formula	system	functional	remark	log10 of the rate constant of the reaction from the adsorbed state in s⁻¹ (250 °C)
amorphous SiO2 with 4.1 OH/nm²	reaction O-H* + RuO4 → O-RuO3(OH)* at a full inhibitor layer of 2,2,6,6-tetramethyl-3,5-heptanedione (enol) (bound by Hthd + OH* → C11H19O2* + H2O; 1.4 per nm²), 1.45 nm² surface unit cell, gas-phase pressure of 10 Pa	transition-state theory on rev-vdW-DF2//r2SCAN+rVV10	not checked against measurements; one patch of a glass that a learned potential made; the reference layer relaxed to a lower form; the slab has a lower form; with estimated vibrations	-1.1